Calculations on the elementary step N<sub>2</sub>H<sub>4</sub>* → NH<sub>2</sub>NH* + H* on the Ru(10-15) surface precovered by 1.2 chd nm⁻² (1.69 nm² cell, chd: 1,3-cyclohexadiene) with optB88-vdW//rev-vdW-DF2 (remark: the same calculation in rev-vdW-DF2 missed its lab check on clean surfaces' barriers) yield an activation energy (E<sub>a</sub>) relative to the adsorbed reactant state of 0.77 eV and a reverse reaction barrier with respect to separately adsorbed products of 1.50 eV.

Calculations on splitting of RhCl(CO)<sub>2</sub>* into RhCl(CO)* and CO* on the (211) face of rhodium with preadsorbed chlorine at 5.6 × 10¹⁴ cm⁻² (1.07 nm² surface supercell) with RPBE//rev-vdW-DF2 (remark: the layer rearranges into a higher form than its reference, and a lower one may exist) yield an activation energy (E<sub>a</sub>) relative to the adsorbed reactant state of 0.59 eV and a transition-state destabilisation relative to the clean surface, both energies referenced to the gas (positive = less stable) of 2.25 eV.

Calculations on the dissociation of adsorbed IrF<sub>6</sub> into adsorbed IrF<sub>5</sub> and F on CO-precovered Ir(111) (5.8 CO per nm²) (1.03 nm² surface supercell) with optB88-vdW//rev-vdW-DF2 (remark: the same calculation in rev-vdW-DF2 missed its lab check on clean surfaces' barriers) yield an activation energy (E<sub>a</sub>) relative to the adsorbed reactant state of 0.11 eV and an E<sub>TS</sub> relative to the gas-phase reactant of -2.40 eV.

With optB88-vdW//rev-vdW-DF2, we obtain for the dissociation of adsorbed MoO<sub>2</sub>Br<sub>2</sub> into adsorbed MoO<sub>2</sub>Br and Br on CO-precovered Mo(321) (7.2 CO per nm²) (1.11 nm² surface supercell) (remark: the same calculation in rev-vdW-DF2 missed its lab check on clean surfaces' barriers; the layer rearranges into a higher form than its reference, and a lower one may exist; it may split as it lands; the saddle has no imaginary mode on a rigid slab) an activation energy (E<sub>a</sub>) relative to the adsorbed reactant state of 0.57 eV.